Computed values

InAs(100) [F-43m] covered by NbN(100) [Fm-3m] by r²SCAN+rVV10 with HSE06 band edges (remark: this method failed a lab check: a barrier's change between two metals on one substrate) -> electron barrier -0.306 eV, hole barrier 0.597 eV
Mo/Ga2AsP(001) by r²SCAN with HSE06 band edges (remark: this method failed a lab check: a barrier's change between two contacts on one III–V crystal; this method failed a lab check: a barrier's change between two nitrides or other such compounds on Si or Ge) -> electron barrier 0.979 eV, hole barrier 0.829 eV
TbN(100) [Fm-3m] covered by Cu(100) [Fm-3m] by r²SCAN+rVV10 with HSE06 band edges (remark: this method failed a lab check: a barrier's change between two metals on one substrate; 4f levels left out) -> electron barrier -0.240 eV, hole barrier 0.969 eV
YAlO3(001) [Pnma] covered by FePd(100) [P4/mmm] by r²SCAN+rVV10 with HSE06 band edges (remark: this method failed a lab check: a barrier's change between two metals on one substrate) -> electron barrier 3.52 eV, hole barrier 3.84 eV
monolayer MoTe2 on Ni(111) by r²SCAN+rVV10 with HSE06 band edges (remark: this method failed a lab check: a barrier's change between two contacts, against spectra) -> electron barrier 0.697 eV, hole barrier 0.679 eV
MgTi2O5(001) [Cmcm] covered by Ti5Te4(100) [I4/m] by r²SCAN+rVV10 with HSE06 band edges (remark: this method failed a lab check: a barrier's change between two metals on one substrate) -> electron barrier 0.512 eV, hole barrier 3.94 eV
IrF3(0001) [R-3c] covered by Cu3Al(001) [Pmmn] by r²SCAN+rVV10 with HSE06 band edges (remark: this method failed a lab check: a barrier's change between two metals on one substrate) -> electron barrier 1.73 eV, hole barrier 1.50 eV
Pt2Si/Si(001) by r²SCAN with HSE06 band edges (remark: this method failed a lab check: a barrier's change on adding atoms) -> electron barrier 0.571 eV, hole barrier 0.548 eV; vs measured: Pt2Si on Si: Schottky barrier for electrons = 0.79 eV (n-type)
ThO2(111) [Fm-3m] covered by WSi2(110) [I4/mmm] by r²SCAN+rVV10 with HSE06 band edges (remark: this method failed a lab check: a barrier's change between two metals on one substrate) -> electron barrier 2.32 eV, hole barrier 3.72 eV
Si(110) [Fd-3m] covered by Mo(110) [Im-3m] by r²SCAN+rVV10 with HSE06 band edges (remark: this method failed a lab check: a barrier's change between two metals on one substrate) -> electron barrier 0.429 eV, hole barrier 0.687 eV; vs measured: Mo on Si: Schottky barrier for electrons = 0.68 eV (n-type), Schottky barrier for holes = 0.42 eV (300 K, p-type, approximate)
Ir on Si(110) by r²SCAN with HSE06 band edges -> electron barrier 0.617 eV, hole barrier 0.502 eV; vs measured: Ir on Si: Schottky barrier for electrons = 0.914 eV (single crystal, (100) face, n-type Si, polycrystalline randomly oriented Ir, current-voltage), Schottky barrier for holes = 0.25 eV ((001) face, laterally homogeneous, image-force corrected, I/V)
Fm-3m Fe3Al(100) on R-3m LiCoO2(10-14) by r²SCAN+rVV10 with HSE06 band edges (remark: this method failed a lab check: a barrier's change between two metals on one substrate) -> electron barrier 1.79 eV, hole barrier 2.46 eV